Formula & Space group & Method & Result \\
\hline
CaK8Po6 & I-42m & r2SCAN+rVV10 & PDOS(E_F) of calcium 3d orbitals per eV per atom of Ca 0.10; PDOS(E_F) of polonium 6p orbitals per eV per atom of Po 0.83 \\
Ag4Ca2In5 & Immm & r2SCAN & PDOS(E_F) of calcium 3d orbitals per eV per atom of Ca 0.36; PDOS(E_F) of silver 4d orbitals per eV per atom of Ag 0.046; PDOS(E_F) of indium 5s orbitals per eV per atom of In 0.055; PDOS(E_F) of indium 5p orbitals per eV per atom of In 0.41 \\
MnRh14Zn & Amm2 & r2SCAN & PDOS(E_F) of manganese 3d orbitals per eV per atom of Mn 0.45; PDOS(E_F) of rhodium 4d orbitals per eV per atom of Rh 1.26; PDOS(E_F) of zinc 3d orbitals per eV per atom of Zn 0.024 \\
CeSb3V & Pbcm & r2SCAN+rVV10 & PDOS(E_F) of cerium 5d orbitals per eV per atom of Ce 0.23; PDOS(E_F) of cerium 4f orbitals per eV per atom of Ce 0.72; PDOS(E_F) of vanadium 3d orbitals per eV per atom of V 0.77; PDOS(E_F) of antimony 5s orbitals per eV per atom of Sb 0.022; PDOS(E_F) of antimony 5p orbitals per eV per atom of Sb 0.22 \\
AuCu2S4Si & I-42m & r2SCAN & PDOS(E_F) of copper 3d orbitals per eV per atom of Cu 0.92; PDOS(E_F) of gold 5d orbitals per eV per atom of Au 0.82; PDOS(E_F) of silicon 3p orbitals per eV per atom of Si 0.061; PDOS(E_F) of sulfur 3p orbitals per eV per atom of S 0.80 \\
Hf8RuTe6 & Pmmn & r2SCAN & PDOS(E_F) of hafnium 5d orbitals per eV per atom of Hf 0.67; PDOS(E_F) of ruthenium 4d orbitals per eV per atom of Ru 0.32; PDOS(E_F) of tellurium 5s orbitals per eV per atom of Te 0.006; PDOS(E_F) of tellurium 5p orbitals per eV per atom of Te 0.099 \\
CaPPt & P-6m2 & r2SCAN & PDOS(E_F) of calcium 3d orbitals per eV per atom of Ca 0.20; PDOS(E_F) of platinum 5d orbitals per eV per atom of Pt 0.37; PDOS(E_F) of phosphorus 3p orbitals per eV per atom of P 0.50 \\
AlPdTh & P-62m & r2SCAN & PDOS(E_F) of thorium 6d orbitals per eV per atom of Th 0.63; PDOS(E_F) of thorium 5f orbitals per eV per atom of Th 0.17; PDOS(E_F) of palladium 4d orbitals per eV per atom of Pd 0.11; PDOS(E_F) of aluminum 3p orbitals per eV per atom of Al 0.27 \\
FeGa2Hf & Pnma & r2SCAN & PDOS(E_F) of hafnium 5d orbitals per eV per atom of Hf 0.58; PDOS(E_F) of iron 3d orbitals per eV per atom of Fe 0.75; PDOS(E_F) of gallium 4s orbitals per eV per atom of Ga 0.024; PDOS(E_F) of gallium 4p orbitals per eV per atom of Ga 0.17 \\
SrLaPt4 & F-43m & r2SCAN & PDOS(E_F) of strontium 4d orbitals per eV per atom of Sr 0.31; PDOS(E_F) of lanthanum 5d orbitals per eV per atom of La 0.66; PDOS(E_F) of lanthanum 4f orbitals per eV per atom of La 0.084; PDOS(E_F) of platinum 5d orbitals per eV per atom of Pt 0.54 \\
GeMgNiRh & F-43m & r2SCAN & PDOS(E_F) of nickel 3d orbitals per eV per atom of Ni 1.02; PDOS(E_F) of rhodium 4d orbitals per eV per atom of Rh 1.02; PDOS(E_F) of germanium 4s orbitals per eV per atom of Ge 0.064; PDOS(E_F) of germanium 4p orbitals per eV per atom of Ge 0.55 \\
D024 Pd3Th & - & r2SCAN & PDOS(E_F) of thorium 6d orbitals per eV per atom of Th 0.32; PDOS(E_F) of thorium 5f orbitals per eV per atom of Th 0.087; PDOS(E_F) of palladium 4d orbitals per eV per atom of Pd 0.063 \\
In3La2Zn2 & Cmcm & r2SCAN & PDOS(E_F) of lanthanum 5d orbitals per eV per atom of La 0.56; PDOS(E_F) of lanthanum 4f orbitals per eV per atom of La 0.053; PDOS(E_F) of zinc 3d orbitals per eV per atom of Zn 0.005; PDOS(E_F) of indium 5s orbitals per eV per atom of In 0.012; PDOS(E_F) of indium 5p orbitals per eV per atom of In 0.21 \\
AlBa2Ga4Ge3 & P-4m2 & r2SCAN & PDOS(E_F) of barium 5d orbitals per eV per atom of Ba 0.31; PDOS(E_F) of gallium 4s orbitals per eV per atom of Ga 0.089; PDOS(E_F) of gallium 4p orbitals per eV per atom of Ga 0.22; PDOS(E_F) of aluminum 3p orbitals per eV per atom of Al 0.28; PDOS(E_F) of germanium 4s orbitals per eV per atom of Ge 0.064; PDOS(E_F) of germanium 4p orbitals per eV per atom of Ge 0.20 \\
Pd4Sb & Cmmm & r2SCAN & PDOS(E_F) of palladium 4d orbitals per eV per atom of Pd 0.33; PDOS(E_F) of antimony 5s orbitals per eV per atom of Sb 0.11; PDOS(E_F) of antimony 5p orbitals per eV per atom of Sb 0.41 \\
Ga2Pd8Te & C2/m & r2SCAN & PDOS(E_F) of palladium 4d orbitals per eV per atom of Pd 0.33; PDOS(E_F) of gallium 4s orbitals per eV per atom of Ga 0.071; PDOS(E_F) of gallium 4p orbitals per eV per atom of Ga 0.38; PDOS(E_F) of tellurium 5s orbitals per eV per atom of Te 0.092; PDOS(E_F) of tellurium 5p orbitals per eV per atom of Te 0.54 \\
ordered ZnGa0.5Al1.5 & P6_3/mmc & r2SCAN & PDOS(E_F) of zinc 3d orbitals per eV per atom of Zn 0.012; PDOS(E_F) of gallium 4s orbitals per eV per atom of Ga 0.11; PDOS(E_F) of gallium 4p orbitals per eV per atom of Ga 0.25; PDOS(E_F) of aluminum 3p orbitals per eV per atom of Al 0.24 \\
CuNi2Sc4 & R-3m & r2SCAN & PDOS(E_F) of scandium 3d orbitals per eV per atom of Sc 0.73; PDOS(E_F) of nickel 3d orbitals per eV per atom of Ni 0.31; PDOS(E_F) of copper 3d orbitals per eV per atom of Cu 0.16 \\
Fe8PtTa3 & R3m & r2SCAN & PDOS(E_F) of tantalum 5d orbitals per eV per atom of Ta 0.93; PDOS(E_F) of iron 3d orbitals per eV per atom of Fe 0.61; PDOS(E_F) of platinum 5d orbitals per eV per atom of Pt 0.42 \\
Cu4Ge3La2Pd & P-4m2 & r2SCAN & PDOS(E_F) of lanthanum 5d orbitals per eV per atom of La 0.57; PDOS(E_F) of lanthanum 4f orbitals per eV per atom of La 0.075; PDOS(E_F) of palladium 4d orbitals per eV per atom of Pd 0.23; PDOS(E_F) of copper 3d orbitals per eV per atom of Cu 0.13; PDOS(E_F) of germanium 4s orbitals per eV per atom of Ge 0.026; PDOS(E_F) of germanium 4p orbitals per eV per atom of Ge 0.39 \\
LiNiPa2S5 & Cmc2_1 & r2SCAN & PDOS(E_F) of nickel 3d orbitals per eV per atom of Ni 0.83; PDOS(E_F) of protactinium 6d orbitals per eV per atom of Pa 0.17; PDOS(E_F) of protactinium 5f orbitals per eV per atom of Pa 1.17; PDOS(E_F) of sulfur 3p orbitals per eV per atom of S 0.13 \\
ScZrZnAl & P4mm & r2SCAN & PDOS(E_F) of scandium 3d orbitals per eV per atom of Sc 0.57; PDOS(E_F) of zirconium 4d orbitals per eV per atom of Zr 0.43; PDOS(E_F) of zinc 3d orbitals per eV per atom of Zn 0.007; PDOS(E_F) of aluminum 3p orbitals per eV per atom of Al 0.063 \\
MgPd4Pt3 & C2/m & r2SCAN & PDOS(E_F) of palladium 4d orbitals per eV per atom of Pd 1.27; PDOS(E_F) of platinum 5d orbitals per eV per atom of Pt 1.69 \\
La8SSi3Te4 & R-3m & r2SCAN+rVV10 & PDOS(E_F) of lanthanum 5d orbitals per eV per atom of La 0.49; PDOS(E_F) of lanthanum 4f orbitals per eV per atom of La 0.060; PDOS(E_F) of silicon 3p orbitals per eV per atom of Si 0.12; PDOS(E_F) of tellurium 5s orbitals per eV per atom of Te 0.002; PDOS(E_F) of tellurium 5p orbitals per eV per atom of Te 0.064; PDOS(E_F) of sulfur 3p orbitals per eV per atom of S 0.028 \\